1. MgHfB4 (P6/mmm), (0001) surface: DFT (r2SCAN) surface energy σ 1.6 J/m²
2. Be₂GeP₂S (I-4m2), temperature: 300: Boltzmann equation in PET-MAD, on a structure that the potential relaxed and DFT didn't coherence fraction κC/κL at 300 K (MLIP, BTE) 0.12 %, τ_4ph⁻¹/τ_tot⁻¹ for heat-carrying phonons at T = 300 K (machine-learned potential, Boltzmann equation) 4.6 %, MFP below which phonons contribute 50% of κ_lat at 300 K (ML potential, BTE) 225.3 nm, lattice thermal conductivity κa at 300 K (Boltzmann transport, ML potential) 71.58 W m-1 K-1, phononic thermal conductivity κph parallel to the crystallographic b axis at 300 K from the BTE with a machine learning potential (MLP) 71.58 W m-1 K-1, MLIP-based BTE lattice thermal conductivity along c at 300 K 30.41 W m-1 K-1